Calculated properties

According to DFT (r2SCAN), TiTaMnCo (P4mm) has a shear modulus of 93.3 GPa, a Young's modulus of 243 GPa, a Poisson ratio of 0.30, a density of 10.4 g/cm³, a hydrostatic bulk modulus of 204 GPa and a universal anisotropy index of 0.17.
At the r2SCAN+rVV10 level, C11H7ClN4O (P-1, No. 2) shows a shear modulus of 5.1 GPa, a Young's modulus of 13.6 GPa, a Poisson ratio of 0.35, a density of 1.63 g/cm³, a hydrostatic bulk modulus of 13.4 GPa and a universal anisotropy index of 7.9.
According to r2SCAN+rVV10, La2Cl5 (P21/m) has a shear modulus of 16.9 GPa, a Young's modulus of 43.4 GPa, a Poisson ratio of 0.29, a density of 3.90 g/cm³, a hydrostatic bulk modulus of 33.2 GPa and a universal anisotropy index of 0.66.
At the DFT (r2SCAN) level, ordered Ta0.5Nb1.5Se (C2/m, No. 12) shows a shear modulus of 61.9 GPa, a Young's modulus of 161 GPa, a Poisson ratio of 0.30, a density of 9.13 g/cm³, a hydrostatic bulk modulus of 132 GPa and a universal anisotropy index of 0.15.
At the r2SCAN+rVV10 level, La3S6Sc (R-3, No. 148) shows a shear modulus of 18.3 GPa, a Young's modulus of 50.0 GPa, a Poisson ratio of 0.37, a density of 3.97 g/cm³, a hydrostatic bulk modulus of 61.1 GPa and a universal anisotropy index of 1.3.
According to DFT (r2SCAN), In3Ga4Ge2 (P-62m) has a shear modulus of 10.7 GPa, a Young's modulus of 30.2 GPa, a Poisson ratio of 0.41, a density of 6.67 g/cm³, a hydrostatic bulk modulus of 54.4 GPa and a universal anisotropy index of 0.04.
According to DFT (r2SCAN), Mg2P3Sr2 (C2/m, No. 12) has a shear modulus of 39.5 GPa, a Young's modulus of 95.5 GPa, a Poisson ratio of 0.21, a density of 3.12 g/cm³, a hydrostatic bulk modulus of 54.7 GPa and a universal anisotropy index of 0.09.
At the r2SCAN+U level, SrLaFeO4 (I4mm) shows a shear modulus of 77.0 GPa, a Young's modulus of 198 GPa, a Poisson ratio of 0.28, a density of 6.04 g/cm³, a hydrostatic bulk modulus of 150 GPa and a universal anisotropy index of 0.06.